According to GGA-PBEsol, a thin film exposing the (010) face of In₂Hf (about 14 Å thick) has a calculated band gap of 0.0 eV.
At the SOGGA level, Ag₆NbTa₂ (R-3m) shows a calculated band gap of 0.0 eV.
According to rVV10, Sb₆Se₄Te₅ (C2/m) has a calculated band gap of 0.0 eV.
At the GGA-PBEsol level, the (010) Cu₂BaSb₂Se₆ surface (P-1) (20.4 Å film) shows a calculated band gap of 0.4 eV.